Computed values

## V segregant at the coincidence interface between Mo(110) and β-Si3N4(0001), area per solute 1.05 nm², supercell with 15:2 surface cells, rotation angle 19.5°, in-plane strains in Si3N4 of 3.6% and 1.5%
RPBE results
remark: the same calculation in r2SCAN missed its lab check; an idealized interface, with no sites tried inside the Si3N4; the fracture surfaces are metastable
free-surface minus interface segregation energy per solute atom (Rice-Wang, negative = embrittling), with the solute on the Mo fracture surface: 0.20 eV

## interfacial Sn in the Ir(111)/Ti-TiN(111) coincidence interface (Ti-terminated TiN), area per solute 1.02 nm², supercell with 16:13 surface cells, rotation angle 13.9°, in-plane strains in TiN of 0.8% and 0.8%
r²SCAN results
remark: this method missed its lab check; an idealized interface, with no sites tried inside the TiN; the conductor would break within itself first
free-surface minus interface segregation energy per solute atom (Rice-Wang, negative = embrittling), with the solute on the Ir fracture surface: -1.93 eV
Δ(2γ_int), solute on the Ir fracture surface: -0.30 J m⁻²

## Sb-for-Si substitution at the Si-terminated NiSi2(111)/Ta-terminated TaN(0001) (WC-type) CSL interface, area per solute 0.88 nm², supercell with 7:12 surface cells, rotation angle 10.9°, in-plane strains in TaN of -1% and -1%
RPBE results
remark: the same calculation in r2SCAN missed its lab check; an idealized interface, with no sites tried inside the TaN; the conductor would break within itself first
Δ(2γ_int) per solute atom in the Rice-Wang model, solute on the TaN fracture surface (negative = embrittling): -2.05 eV

## bcc W symmetric tilt Σ9 (221)/[1-10] GB with O solute, Γ = 1/0.90 atoms/nm²
GGA-PBEsol results
remark: only its sign in r2SCAN was checked against measurements
free-surface minus interface segregation energy per solute atom (Rice-Wang, negative = embrittling), with the solute at its as-cleaved surface site: -1.39 eV

## Sb substituting for Si at the coincidence interface of tetragonal MoSi2(110) with TiN(001), one solute atom per 1.06 nm², matched at 6:12 surface cells, rotated by 1.7°, TiN strained by 2.7% and -3.8%
r²SCAN results
remark: this method missed its lab check; an idealized interface, with no sites tried inside the TiN
Δ(2γ_int) per solute atom in the Rice-Wang model, solute on the TiN fracture surface (negative = embrittling): 0.11 eV
ΔW_sep/A, solute on the TiN fracture surface: 0.02 J m⁻²

## Fe at the Mo(001)/TiN(001) coincidence interface, area per solute 0.79 nm², supercell with 8:9 surface cells, rotation angle 45°, in-plane strains in TiN of -0.7% and -0.7%
r²SCAN results
remark: this method missed its lab check; an idealized interface, with no sites tried inside the TiN
Δ(2γ_int) per solute atom in the Rice-Wang model, solute on the TiN fracture surface (negative = embrittling): 3.32 eV
ΔW_sep/A, solute on the TiN fracture surface: 0.67 J m⁻²

## Nb at the Σ3 (112)[1-10] symmetric tilt grain boundary in fcc Cu, one solute atom per 0.63 nm²
GGA-PBEsol results
remark: only its sign in r2SCAN was checked against measurements
ΔW_sep per solute atom (Rice-Wang), solute at the most stable site of either fracture surface, negative for embrittlement: 0.20 eV

## Ag substituting for Al at the Σ3 (111)[1-10] symmetric tilt grain boundary in CsCl-type RhAl, one solute atom per 0.61 nm²
r²SCAN results
remark: not checked against measurements; the fracture surfaces are metastable
ΔW_sep per solute atom (Rice-Wang), solute at the most stable site of either fracture surface, negative for embrittlement: -0.39 eV
segregation-induced change in ideal work of fracture per unit area, solute at its most stable site on either fracture surface: -0.10 J m⁻²
segregation energy at the free surface for the solute in its preferred site on either fracture surface, zero at a substitutional site in bulk RhAl (negative = segregates): -0.87 eV

## Ti replacing Al at the Σ7 (321) symmetric tilt boundary about [-111] in CsCl-type NiAl, Γ = 1/0.92 atoms/nm²
r²SCAN results
remark: not checked against measurements
free-surface minus interface segregation energy per solute atom (Rice-Wang, negative = embrittling), with the solute at its as-cleaved surface site: 0.30 eV
work of separation with solute minus that without, per area (solute not moved to another surface site after cleavage): 0.05 J m⁻²
surface segregation energy from a substitutional site in bulk NiAl, solute left at its as-cleaved site (negative if bound): -0.05 eV

## Zn substituting for Al at the Σ5 (310)[001] symmetric tilt grain boundary in θ-CuAl2, one solute atom per 0.91 nm²
r²SCAN results
remark: not checked against measurements
ΔW_sep per solute atom (Rice-Wang), solute at the most stable site of either fracture surface, negative for embrittlement: -0.13 eV
segregation-induced change in ideal work of fracture per unit area, solute at its most stable site on either fracture surface: -0.02 J m⁻²
segregation energy at the free surface for the solute in its preferred site on either fracture surface, zero at a substitutional site in bulk CuAl2 (negative = segregates): -0.37 eV

## P substituting for Al at the coincidence interface of Al3Sc(111) with N-terminated wurtzite AlN(000-1), one solute atom per 1.16 nm², matched at 4:13 surface cells, rotated by 13.9°, AlN strained by 3.2% and 3.2%
RPBE results
remark: the same calculation in r2SCAN missed its lab check; an idealized interface, with no sites tried inside the AlN; the fracture surfaces are metastable; the conductor would break within itself first
Δ(2γ_int) per solute atom in the Rice-Wang model, solute on the Al3Sc fracture surface (negative = embrittling): -0.91 eV

## Mo substituted for Si at the (211) twin boundary of C11b-type WSi2, Γ = 1/0.85 atoms/nm²
GGA-PBEsol results
remark: not checked against measurements
ΔW_sep per solute atom (Rice-Wang), solute at the most stable site of either fracture surface, negative for embrittlement: 0.15 eV

## Cu in place of Si at the coincidence heterointerface of tetragonal MoSi2(110) and pure Ti(0001), 0.71 nm² of interface per solute atom, supercell with 4:9 surface cells, rotation angle 0.1°, in-plane strains in Ti of 2.8% and 2.5%
GGA-PBEsol results
remark: the same calculation in r2SCAN missed its lab check; an idealized interface, with no sites tried inside the Ti; a lower structure may exist; a lower, rearranged form isn't counted; the conductor would break within itself first
Δ(2γ_int) per solute atom in the Rice-Wang model, solute on the MoSi2 fracture surface (negative = embrittling): -0.85 eV

## B substituting for Si at the coincidence NiSi2–TiN interface (Si-terminated NiSi2(111), N-terminated TiN(111)), area per solute 0.88 nm², supercell with 7:12 surface cells, rotation angle 10.9°, in-plane strains in TiN of -2.8% and -2.8%
r²SCAN results
remark: this method missed its lab check; an idealized interface, with no sites tried inside the TiN; the conductor would break within itself first; the fracture surfaces are metastable
Δ(2γ_int) per solute atom in the Rice-Wang model, solute on the TiN fracture surface (negative = embrittling): -1.22 eV
ΔW_sep/A, solute on the TiN fracture surface: -0.22 J m⁻²

## P solute at the CSL-matched Mo(110)‖Ti(0001) interface, 1.05 nm² of interface per solute atom, supercell with 15:14 surface cells, rotation angle 0.4°, in-plane strains in Ti of 1.4% and -0.6%
GGA-PBEsol results
remark: the same calculation in r2SCAN missed its lab check; an idealized interface, with no sites tried inside the Ti; the partner has distorted
free-surface minus interface segregation energy per solute atom (Rice-Wang, negative = embrittling), with the solute on the Mo fracture surface: 0.62 eV

## interfacial Pd in the Rh(111)/Ti-TiN(111) coincidence interface (Ti-terminated TiN), area per solute 1.00 nm², supercell with 16:13 surface cells, rotation angle 13.9°, in-plane strains in TiN of -0.4% and -0.4%
RPBE results
remark: the same calculation in r2SCAN missed its lab check; an idealized interface, with no sites tried inside the TiN; the conductor would break within itself first
Δ(2γ_int) per solute atom in the Rice-Wang model, solute on the TiN fracture surface (negative = embrittling): -1.02 eV

## B on the Si site at the Pnma NiSi(010)/Ta-terminated WC-type TaN(0001) coincidence interface, area per solute 1.42 nm², supercell with 5:19 surface cells, rotation angle 7.4°, in-plane strains in TaN of 3.5% and -3%
RPBE results
remark: the same calculation in r2SCAN missed its lab check; an idealized interface, with no sites tried inside the TaN; the conductor would break within itself first
Δ(2γ_int) per solute atom in the Rice-Wang model, solute on the TaN fracture surface (negative = embrittling): -0.28 eV

## Mo (bcc) grain boundary (Σ3, twist, (110) plane) with Ga solute, Γ = 1/0.84 atoms/nm²
r²SCAN results
remark: only its sign was checked against measurements
ΔW_sep per solute atom (Rice-Wang), solute at the most stable site of either fracture surface, negative for embrittlement: -1.10 eV
segregation-induced change in ideal work of fracture per unit area, solute at its most stable site on either fracture surface: -0.21 J m⁻²

## interstitial O at the (11-21) twin boundary in WC-type TaN, one solute atom per 0.66 nm²
GGA-PBEsol results
remark: not checked against measurements
ΔW_sep per solute atom (Rice-Wang), solute at the most stable site of either fracture surface, negative for embrittlement: -4.30 eV

## Ni at the coincidence interface of Rh(111) with bcc Ta(110), 0.75 nm² of interface per solute atom, supercell with 6:5 surface cells, rotation angle 19.5°, in-plane strains in Ta of -0.4% and -2.4%
GGA-PBEsol results
remark: the same calculation in r2SCAN missed its lab check; an idealized interface, with no sites tried inside the Ta; the conductor would break within itself first
free-surface minus interface segregation energy per solute atom (Rice-Wang, negative = embrittling), with the solute on the Rh fracture surface: 0.04 eV

## Sn at the coincidence interface of Ru(0001) with Si-terminated 3C-SiC(111), one solute atom per 0.76 nm², matched at 4:3 surface cells, rotated by 30°, SiC strained by 1.4% and 1.4%
GGA-PBEsol results
remark: the same calculation in r2SCAN missed its lab check; an idealized interface, with no sites tried inside the SiC; includes a transfer of charge that parted faces wouldn't have
Δ(2γ_int) per solute atom in the Rice-Wang model, solute on the SiC fracture surface (negative = embrittling): -1.68 eV

## Cl substituting for Si at the coincidence interface of B20 CoSi(001) with two sheets of graphene, one solute in every 0.77 nm², 4:15 surface cells coincident, 15° twist, graphene lattice strained by 0.8% and -3%
RPBE+D4 results
remark: the same calculation in r2SCAN missed its lab check; an idealized interface, with no sites tried inside the graphene; the interface was relaxed in a higher electronic state; the host has moments that may be an artifact
per-solute change in Griffith work of fracture with the solute retained on the graphene surface (Rice-Wang theory, negative if embrittling): 2.66 eV

## θ-CuAl2(001) (Al-terminated)/α-quartz SiO2(0001) (O-terminated) CSL interface with Co in place of Cu, area per solute 1.08 nm², supercell with 3:5 surface cells, rotation angle 15°, in-plane strains in SiO2 of 3.5% and -0.4%
GGA-PBEsol results
remark: the same calculation in r2SCAN missed its lab check; an idealized interface, with no sites tried inside the SiO2; the partner has distorted; the conductor would break within itself first; the fracture surfaces are metastable; the bare oxygen-rich face may have a lower form
Δ(2γ_int) per solute atom in the Rice-Wang model, solute on the CuAl2 fracture surface (negative = embrittling): 0.22 eV

## ruthenium substituting for cobalt at the Σ5 (310)[001] symmetric tilt grain boundary in fluorite CoSi2, Γ = 1/0.89 atoms/nm²
GGA-PBEsol results
remark: not checked against measurements; the fracture surfaces are metastable
ΔW_sep per solute atom (Rice-Wang), solute at the most stable site of either fracture surface, negative for embrittlement: -0.81 eV

## substitution of Si by P at the coincidence interface formed by the Si-terminated (111) surface of CoSi2 and the (0001) surface of Ti, 0.86 nm² of interface per solute atom, supercell with 7:12 surface cells, rotation angle 10.9°, in-plane strains in Ti of -2.2% and -2.2%
r²SCAN results
remark: this method missed its lab check; an idealized interface, with no sites tried inside the Ti; the partner has distorted; the fracture surfaces are metastable; the host has moments that may be an artifact; the interface was relaxed in a higher electronic state; the conductor would break within itself first
free-surface minus interface segregation energy per solute atom (Rice-Wang, negative = embrittling), with the solute on the Ti fracture surface: -0.06 eV
Δ(2γ_int), solute on the Ti fracture surface: -0.01 J m⁻²

## Ru substituting for Co at the coincidence interface of Si-terminated CoSi2(111) with N-terminated WC-type TaN(0001), one solute atom per 0.86 nm², matched at 7:12 surface cells, rotated by 10.9°, TaN strained by -2.2% and -2.2%
GGA-PBEsol results
remark: the same calculation in r2SCAN missed its lab check; an idealized interface, with no sites tried inside the TaN; a lower structure may exist; the clean interface may be only metastable; the conductor would break within itself first; the fracture surfaces are metastable
Δ(2γ_int) per solute atom in the Rice-Wang model, solute on the TaN fracture surface (negative = embrittling): 2.96 eV

## Mo(110)/double-layer graphene coincidence interface containing Co, one solute in every 1.12 nm², 16:22 surface cells coincident, 6.2° twist, graphene lattice strained by -0.1% and -2.6%
r2SCAN+rVV10 results
remark: the same calculation in r2SCAN missed its lab check; an idealized interface, with no sites tried inside the graphene
free-surface minus interface segregation energy per solute atom (Rice-Wang, negative = embrittling), with the solute on the Mo fracture surface: 0.08 eV
Δ(2γ_int), solute on the Mo fracture surface: 0.01 J m⁻²

## N segregant at the coincidence interface between Ir(111) and β-Si3N4(0001), area per solute 1.60 nm², supercell with 25:3 surface cells, rotation angle 30°, in-plane strains in Si3N4 of 3.2% and 3.2%
RPBE results
remark: the same calculation in r2SCAN missed its lab check; an idealized interface, with no sites tried inside the Si3N4; may include a gain of the host's own; the fracture surfaces are metastable
free-surface minus interface segregation energy per solute atom (Rice-Wang, negative = embrittling), with the solute on the Ir fracture surface: -0.38 eV

## Ge at the Σ5 (210)[001] symmetric tilt grain boundary in fcc Ir, one solute atom per 0.83 nm²
GGA-PBEsol results
remark: only its sign in r2SCAN was checked against measurements; the fracture surfaces are metastable
ΔW_sep per solute atom (Rice-Wang), solute at the most stable site of either fracture surface, negative for embrittlement: -1.49 eV

## Ta substituting for Si at the Σ11 (113)[1-10] symmetric tilt grain boundary in fluorite NiSi2, one solute atom per 0.72 nm²
r²SCAN results
remark: not checked against measurements; the cut leaves faces that lie above the crystal's plain ones
free-surface minus interface segregation energy per solute atom (Rice-Wang, negative = embrittling), with the solute at its as-cleaved surface site: 2.31 eV
work of separation with solute minus that without, per area (solute not moved to another surface site after cleavage): 0.51 J m⁻²
free-surface segregation energy from its most stable form, off the lattice sites beside an empty Si site, in bulk NiSi2 (negative if bound) (solute left where the cleavage finds it): 0.73 eV

## interfacial Mo in the Cu(111)/N-TiN(111) coincidence interface (N-terminated TiN), area per solute 0.66 nm², supercell with 4:3 surface cells, rotation angle 30°, in-plane strains in TiN of -2.4% and -2.4%
r²SCAN results
remark: this method missed its lab check; an idealized interface, with no sites tried inside the TiN; the two sides sheared, so it depends on the coverage
Δ(2γ_int) per solute atom in the Rice-Wang model, solute on the TiN fracture surface (negative = embrittling): -1.06 eV
ΔW_sep/A, solute on the TiN fracture surface: -0.26 J m⁻²

## NiAl(110)/O-terminated α-quartz SiO2(0001) coincidence interface with Co substituted on Ni sites, area per solute 1.74 nm², supercell with 15:8 surface cells, rotation angle 30°, in-plane strains in SiO2 of 2.9% and 0.8%
r²SCAN results
remark: this method missed its lab check; an idealized interface, with no sites tried inside the SiO2; the partner has distorted; the conductor would break within itself first; the fracture surfaces are metastable; the bare oxygen-rich face may have a lower form
Δ(2γ_int) per solute atom in the Rice-Wang model, solute on the NiAl fracture surface (negative = embrittling): 0.13 eV
ΔW_sep/A, solute on the NiAl fracture surface: 0.01 J m⁻²